Crystal  Symmetry  Case  Method  Result
Ti2ZnSn  Pmmm  (110) surface, 7.1 Å film  r²SCAN  calculated band gap 0.00 eV
BaGeF6  R-3m  (11-20) surface, 11.2 Å film  GGA-PBE  electron affinity χ 3.46 eV
ReSTe  F-43m  -  HSE  calculated min. direct gap 1.147 eV
InAl₃P₂Sb₂  Cm  -  PBE0  calculated band gap 2.24 eV